Simulation summary

r²SCAN predicts that the (100) LaSc2Ga2 surface (I4/mmm) (4.4-Å-thick slab) has a surface energy per unit area of 1.18 J/m^2.
PBEsol+SOC gives Fe substituting for Ge in ilmenite-type ZnGeO3 (R-3) (1 in 8) a net spin magnetic moment per cell of 2.002 μ_B, a largest atomic spin magnetic moment of 1.720 μ_B and a maximum on-site orbital magnetic moment (absolute value) of 0.010 μ_B.